Calculated properties

Crystal & Symmetry & Theory & Result \\
\hline
Mo$_{3}$S$_{3}$I & R$\bar{3}$, no. 148 & r²SCAN & site-projected magnetic moment of Mo 0.13 μB; site-projected magnetic moment of S 0.04 μB \\
Ca$_{11}$Au$_{4}$Sn$_{9}$ & Cmmm, no. 65 & r²SCAN & plasma frequency ω$_{p}$ 3.74 eV; square root of the mean-square Fermi velocity 6.32 ×10⁵ m/s; resistivity–mean free path product (ρλ) 24.0 ×10⁻¹⁶ Ω m²; ω$_{p}$,min 1.74 eV; ω$_{p}$,max 5.92 eV; ρ × λ (best axis) 10.5 ×10⁻¹⁶ Ω m² \\
C$_{7}$H$_{6}$N$_{6}$O$_{6}$ & P$\bar{1}$, no. 2 & r²SCAN+rVV10 & elastic stiffness constant C$_{24}$ -0.8 GPa; elastic stiffness constant C$_{25}$ -0.1 GPa; elastic stiffness constant C$_{26}$ -1.5 GPa; elastic stiffness constant C$_{34}$ -3.5 GPa; elastic stiffness constant C$_{35}$ 7.2 GPa; elastic stiffness constant C$_{36}$ 0.1 GPa \\
Bi$_2$AlTi$_8$ & No. 12 & r²SCAN & electron occupation of the 6p subshell per bismuth atom 3.8; normalized first moment of the occupied Bi 6p projected density of states about E$_{F}$ -3.55 eV \\